First-principles data

the reaction N2H4* → NH2NH* + H* on Mo(110) precovered with 7.1 NH per nm², 1.12 nm² cell; harmonic transition-state theory on rev-vdW-DF2 (remark: this method missed its lab check on clean surfaces' barriers; the layer has a lower arrangement that the search missed; the layer rearranges into a higher form than its reference, and a lower one may exist; the search may have missed a lower arrangement of the layer); log10 of the forward rate constant in s⁻¹ at 200 °C: 8.1; log10 of the forward rate constant in s⁻¹ at 300 °C: 9.0; log10 of the forward rate constant in s⁻¹ at 400 °C: 9.6
the reaction ScCp2Cl* + Al(C2H5)2* → ScCp2* + Al(C2H5)2Cl* on Al/Sc-terminated Al3Sc(111); harmonic transition-state theory on r²SCAN+rVV10//rev-vdW-DF2 (remark: the same calculation in rev-vdW-DF2 missed its lab check on barriers; the path may rise further; only an estimate, as no saddle converged); lg(k$_{f}$/s⁻¹) at 200 °C, site-normalised, unit coverages: 5.8; lg(k$_{f}$/s⁻¹) at 300 °C, site-normalised, unit coverages: 6.7; lg(k$_{f}$/s⁻¹) at 400 °C, site-normalised, unit coverages: 7.4; log10 of the site-normalized backward rate constant in s⁻¹ at unit coverages, 300 °C: 7.6
reaction Al(EtCp)Cl2* → Al(EtCp)Cl* + Cl* on Al/Ir-terminated IrAl(110); harmonic transition-state theory on rev-vdW-DF2 (remark: this method missed its lab check on barriers); log10 of the forward rate constant in s⁻¹ at 200 °C: 8.5; log10 of the forward rate constant in s⁻¹ at 300 °C: 9.3; log10 of the forward rate constant in s⁻¹ at 400 °C: 9.8; log10 of the site-normalized backward rate constant in s⁻¹ at unit coverages, 300 °C: 8.8; log10 of the reaction probability per gas-surface collision at 300 °C: 0.0
reaction Al(C2H5)3* + Ti(N(CH3)2)2Cl2* → Al(C2H5)3Cl* + Ti(N(CH3)2)2Cl* on Al-terminated γ-TiAl(110); harmonic transition-state theory on optB88-vdW//rev-vdW-DF2 (remark: the same calculation in rev-vdW-DF2 missed its lab check on barriers; close to its periodic image, so may depend on the cell's size; further bonds break past the saddle); lg(k$_{f}$/s⁻¹) at 200 °C, site-normalised, unit coverages: 4.2; lg(k$_{f}$/s⁻¹) at 300 °C, site-normalised, unit coverages: 5.7; lg(k$_{f}$/s⁻¹) at 400 °C, site-normalised, unit coverages: 6.8; log10 of the site-normalized backward rate constant in s⁻¹ at unit coverages, 300 °C: 3.9
reaction cyclo[C(CC)CCCHCHCH]* → cyclo[C(C)CCCHCHCH]* + C* on Ru(10-15); harmonic transition-state theory on optB88-vdW//rev-vdW-DF2 (remark: the same calculation in rev-vdW-DF2 missed its lab check on barriers); log10 of the forward rate constant in s⁻¹ at 200 °C: -2.3; log10 of the forward rate constant in s⁻¹ at 300 °C: 0.4; log10 of the forward rate constant in s⁻¹ at 400 °C: 2.3; log10 of the site-normalized backward rate constant in s⁻¹ at unit coverages, 300 °C: 0.0
the reaction SiH2Cl* → SiH2* + Cl* on Si-terminated tetragonal MoSi2(112); harmonic transition-state theory on rev-vdW-DF2 (remark: this method missed its lab check on barriers; the saddle is mainly another motion than the bond's breaking); log10 of the forward rate constant in s⁻¹ at 200 °C: 4.5; log10 of the forward rate constant in s⁻¹ at 300 °C: 5.8; log10 of the forward rate constant in s⁻¹ at 400 °C: 6.8; log10 of the site-normalized backward rate constant in s⁻¹ at unit coverages, 300 °C: 2.0
reaction Rh(cod)* + O* → Rh* + cyclo[CH(O)CH2CH2CHCHCH2CH2CH]* on Rh(211), cod: 1,5-cyclooctadiene; harmonic transition-state theory on optB88-vdW//rev-vdW-DF2 (remark: the same calculation in rev-vdW-DF2 missed its lab check on barriers; the saddle has no imaginary mode on a rigid slab; the saddle is only one stage's, and another may be higher; DFT didn't follow the whole path); lg(k$_{f}$/s⁻¹) at 200 °C, site-normalised, unit coverages: -17.2; lg(k$_{f}$/s⁻¹) at 300 °C, site-normalised, unit coverages: -12.3; lg(k$_{f}$/s⁻¹) at 400 °C, site-normalised, unit coverages: -8.9; log10 of the site-normalized backward rate constant in s⁻¹ at unit coverages, 300 °C: -2.5
decomposition of surface-bound CH$_{3}$CHCH$_{2}$ to surface-bound CH$_{2}$CHCH$_{2}$ and hydrogen adatom on Ir(111); harmonic transition-state theory on RPBE//rev-vdW-DF2; log10 of the forward rate constant in s⁻¹ at 200 °C: 6.5; log10 of the forward rate constant in s⁻¹ at 300 °C: 7.6; log10 of the forward rate constant in s⁻¹ at 400 °C: 8.4; log10 of the site-normalized backward rate constant in s⁻¹ at unit coverages, 300 °C: 5.1; log10 of the reaction probability per gas-surface collision at 300 °C: -7.3
scission of surface-bound CH$_{3}$C(CH)CH$_{2}$ into surface-bound CH$_{3}$CCH and CH$_{2}$ on Cu(111); harmonic transition-state theory on RPBE//rev-vdW-DF2; log10 of the forward rate constant in s⁻¹ at 200 °C: -3.1; log10 of the forward rate constant in s⁻¹ at 300 °C: -0.3; log10 of the forward rate constant in s⁻¹ at 400 °C: 1.7; log10 of the site-normalized backward rate constant in s⁻¹ at unit coverages, 300 °C: 7.4
dissociation of adsorbed SiCl₂CH₃ into SiClCH₃* and Cl* on Si-terminated Mo₃Si(110); harmonic transition-state theory on optB88-vdW//rev-vdW-DF2 (remark: the same calculation in rev-vdW-DF2 missed its lab check on barriers); log10 of the forward rate constant in s⁻¹ at 200 °C: 9.8; log10 of the forward rate constant in s⁻¹ at 300 °C: 10.3; log10 of the forward rate constant in s⁻¹ at 400 °C: 10.6; log10 of the site-normalized backward rate constant in s⁻¹ at unit coverages, 300 °C: 10.8
elementary step CHOH* + * → CH* + OH* on tetragonal WSi$_{2}$(112) with Si termination; harmonic transition-state theory on optB88-vdW//rev-vdW-DF2 (remark: the same calculation in rev-vdW-DF2 missed its lab check on barriers; the surface itself rearranges); log10 of the forward rate constant in s⁻¹ at 200 °C: 7.5; log10 of the forward rate constant in s⁻¹ at 300 °C: 8.4; log10 of the forward rate constant in s⁻¹ at 400 °C: 9.1; log10 of the site-normalized backward rate constant in s⁻¹ at unit coverages, 300 °C: -9.5
CH$_{3}$NH* dissociation to CH$_{2}$NH* + H* on the RhAl(110) surface exposing both Al and Rh; harmonic transition-state theory on r²SCAN+rVV10//rev-vdW-DF2 (remark: the same calculation in rev-vdW-DF2 missed its lab check on barriers); log10 of the forward rate constant in s⁻¹ at 200 °C: 5.9; log10 of the forward rate constant in s⁻¹ at 300 °C: 7.1; log10 of the forward rate constant in s⁻¹ at 400 °C: 7.9; log10 of the site-normalized backward rate constant in s⁻¹ at unit coverages, 300 °C: 7.3